- FrK2Ga9 (space group I-4m2): r2SCAN shifted to the HSE06 gap ordinary-ray index of refraction at a wavelength of 589 nm 4.11, index of refraction for c-polarized light (589 nm) 6.00
- Zr12InAl3 (space group P4/mmm): DFT (r2SCAN) zirconium 4d occupation number per atom 3.1, zirconium 4d band centre (filled states only, Fermi level at zero) -1.51 eV, indium 5s occupation number per atom 1.1, indium 5s band centre (filled states only, Fermi level at zero) -6.34 eV, indium 5p occupation number per atom 2.5, indium 5p band centre (filled states only, Fermi level at zero) -2.35 eV